DFT results

## Mn6NiBi2 (space group P-62m), -1% biaxial strain in the (10-10) plane
MACE-MPA-0 (machine-learned potential) results
strain energy per atom: 0.608 meV/atom
average of the two in-plane principal stresses (tension taken as positive): -0.639 GPa

## wurtzite CdSe (space group P63mc), +4.5% shear strain between [11-20] and [0001]
DFT (PBEsol) results
strain energy per atom: 2.285 meV/atom
shearing stress (τ): 0.579 GPa

## monoclinic Sn3Si3N8 (space group C2, monoclinic), +0.5% strain applied along the [001] axis
PET-OMat-S+D3(BJ) (machine-learned potential) results
strain energy per atom: 0.140 meV/atom
σ (uniaxial, tension positive): 0.718 GPa

## thortveitite-type Lu2Si2O7, sheared by +1.12% between the [001] and [010] axes
PET-OMAD-S (machine-learned potential) results
strain energy per atom: 0.344 meV/atom
shearing stress (τ): 0.800 GPa